crystal; symmetry; system; functional; remark; result; lab value
CaNiGe₂; No. 63; (100) surface plane, top layer CaNiGe₂, then CaNiGe₂; DFT (r2SCAN); -; γ_surf 1.05 J m⁻²; -
AlN; No. 225; (110) surface plane, top layer AlN, then AlN; DFT (r2SCAN); -; γ_surf 3.52 J m⁻²; -
LiH₂C₅O₄; No. 2; neutral lithium vacancy (V_{Li}), lithium chemical potential at its upper limit; DFT (r2SCAN); -; energy of formation 5.98 eV; -
alpha-Ti; -; (101̄1) surface plane, top layer Ti, then Ti; DFT (r2SCAN); -; γ_surf 2.12 J m⁻²; Ti (P63/mmc): mean surface energy = 1.7 J/m²
KLaS2; R-3m; Ba on K's site; hybrid DFT (HSE06); -; "(+1/0) defect level above the top of the valence band 3.42 eV; (+1/0) defect level below the bottom of the conduction band 0.07 eV"; -
Cu2O; Pn-3m; In migration by the interstitial mechanism, cuprite, charge +1; DFT (r2SCAN); -; migration energy (Em) for three-dimensional transport 0.39 eV; -
Mg₇NiO₈; No. 123; (201) surface plane, top layer half a plane of Mg₂O₂, then Mg₂O₂ and MgNiO₂, from the bulk band edges; r2SCAN+U; -; IP 5.18 eV; -
Mn₂(PO₄)Cl; No. 33; neutral chlorine vacancy (V_{Cl}), chlorine chemical potential at its upper limit; r2SCAN+U; -; ΔM_tot 1 Bohr magnetons; -
monoclinic Ga₂O₃; -; carbon–vacancy defect pair (C_{O}–V_{O}); hybrid DFT (HSE06); -; "E_bind (C_{O}⁰ + V_{O}⁺² → (C_{O}–V_{O})⁺², > 0 is attractive) 0.56 eV; E_bind (C_{O}⁰ + V_{O}⁰ → (C_{O}–V_{O})⁰, > 0 is attractive) 0.49 eV; E_bind (C_{O}⁻² + V_{O}⁰ → (C_{O}–V_{O})⁻², > 0 is attractive) 0.68 eV"; -
BaY₄Si₅O₁₇; No. 11; yttrium on the barium site (Y_{Ba}); r2SCAN with HSE06 band edges; -; "(+1/0) defect level above the top of the valence band 5.73 eV; (+1/0) defect level below the bottom of the conduction band 0.91 eV"; -
SrSiO3; Pm-3m; (210) surface, ending in half a plane of SrO over SiO2; DFT (r2SCAN); -; "shift of the outer Sr atoms toward the vacuum, relative to the slab midplane 0.02 Å; shift of the outer O atoms toward the vacuum, relative to the slab midplane 0.05 Å"; -
IrAl4Ge; I41/amd; (112) surface, ending in Al over Al and IrGe; DFT (r2SCAN); -; isotropic surface stress f (tensile positive) 0.9 N/m; -
V₂O₄.₈₇₅Te₀.₁₂₅; No. 59; random solid solution; r2SCAN+rVV10; The cell didn't keep the structure that is given, since its atoms moved up to 2.7 Å from their sites, so its values are those of a distorted form; formation enthalpy -2.44 eV per atom; -
BaFe₂IrO₆(O₂); No. 2; (001) surface plane, top layer O, then FeO; DFT (r2SCAN); -; work function Φ 5.68 eV; -
SrGa2O4; P21/c; (010) surface, ending in O over 2 O, from the bulk band edges; DFT (r2SCAN); -; IP 7.05 eV; -
beta-GaS; -; -; r2SCAN+rVV10 with HSE06 band edges; -; "p-type limit of EF − EV -0.12 eV; depth of the n-type pinning level below EC -0.39 eV"; -
SrSi₇N₁₀; No. 7; nitrogen interstitial (Nᵢ), at the chemical potential limit most favorable to the defect; r2SCAN with HSE06 band edges; -; defect formation energy at mid-gap 4.12 eV; -
AgPdCl₄; No. 2; -; r2SCAN+rVV10; -; "energy above the ground-state hull 50 meV/atom; energy of cohesion 2.77 eV per atom; ρ_calc 4.26 g/cm3"; -
Hg₂P₂Se₆; No. 15; iodine replacing selenium (I_{Se}), Wyck. 8f, x/a = 0.21, y/b = 0.11, z/c = 0.16; DD-RSH-CAM; -; "(+1/-1) defect level above the top of the valence band 1.59 eV; (+1/-1) defect level below the bottom of the conduction band 0.54 eV"; -
KCdSb; P4/nmm; Li on Cd's site, in the growth that favours it most; r2SCAN+rVV10 with HSE06 band edges; -; "E_form at the VBM (q = 0) -0.03 eV; E_form at the VBM (q = -1) 0.01 eV"; -
HfO2; Pca21; Pb on Hf's site; r2SCAN with HSE06 band edges; -; FWHM at 300 K of the luminescence from hole capture by a centre of charge -1 0.64 eV; -
Cu₃PSe₃S; No. 8; arsenic replacing selenium (As_{Se}), Wyckoff site 2a, (x, y, z) = (0.16, 0, 0.76), atomic chemical potentials minimizing the defect formation energy; r2SCAN with HSE06 band edges; -; "E_form at the VBM (q = 0) 1.25 eV; E_form at the VBM (q = -1) 1.41 eV"; -
ScSbSe; No. 129; dilute Si impurity; DFT (r2SCAN); "it replaces Se; with a chemical potential of -1.79 eV for the replaced atom"; solution energy referenced to the solute's elemental chemical potential 0.63 eV; -
Ba₂SrTeO₆; No. 148; lithium replacing strontium (Li_{Sr}); r2SCAN with HSE06 band edges; -; "ZPL of the conduction-band-to-defect transition (initial charge state 0) 4.23 eV; reorganisation energy λ for electron capture by a centre of charge 0 1.36 eV; average phonon energy for electron capture in charge state 0 51 meV; lower bound on the HR factor for electron capture at charge 0 26.6; classical activation energy for non-radiative electron capture by a centre of charge 0 1.51 eV; peak emission energy Eem for electron capture at charge 0 (if radiative) 2.86 eV"; -
Ba₂CaUO₆; No. 12; fluorine replacing oxygen (F_{O}), Wyckoff position 4i (0.27, 0, 0.19); r2SCAN with HSE06 band edges; -; "ZPL (h⁺ capture at q = 0) 2.72 eV; dFC (hole capture, initial charge state 0) 0.84 eV; avg. phonon energy (h⁺ capture at q = 0) 78 meV; lower-bound estimate of the Huang–Rhys parameter S for hole trapping in charge state 0 10.7; ΔEb (classical, nonradiative hole capture, q = 0) 1.06 eV; emission maximum assuming radiative hole capture by a center of charge 0 1.89 eV"; -
Ba₃Sr₄O₇; No. 71; erbium replacing strontium (Er_{Sr}), Wyckoff position 4i (0, 0, 0.43); r2SCAN with HSE06 band edges; 4f levels left out; "(+1/0) defect level above the top of the valence band 3.85 eV; (+1/0) defect level below the bottom of the conduction band 0.00 eV"; -
Cs₂PdBi₂; No. 63; (010) surface plane, top layer Cs, then Cs and 2 Bi; r2SCAN+rVV10; -; calculated surface band gap 0.68 eV; -
LiLa4CuO8; Cmmm; (110) surface, ending in half a plane of Li over La; DFT (r2SCAN); -; isotropic surface stress f (tensile positive) 0.4 N/m; -
La₃BiO₇; No. 63; (110) surface plane, top layer half a plane of La₂Bi₂, then 3 O; DFT (r2SCAN); -; "shift of the outer La atoms toward the vacuum, relative to the slab midplane -0.25 Å; shift of the outer Bi atoms toward the vacuum, relative to the slab midplane 0.10 Å"; -
monoclinic ZrO₂; -; diffusion of the Ge_{Zr}-V_{Zr} complex, -4 charge state; DFT (r2SCAN); this method missed its lab check; activation energy for migration along [0 0 1] 2.57 eV; -
Er₂MgSe₄; No. 227; zirconium replacing erbium (Zr_{Er}), at the chemical potential limit most favorable to the defect; r2SCAN+rVV10 with HSE06 band edges; further charges may be stable; defect formation energy at mid-gap -0.31 eV; -
Hf₂Zr₂C₃; No. 12; (001) surface plane, top layer Hf, then C; DFT (r2SCAN); -; γ_surf 2.23 J m⁻²; -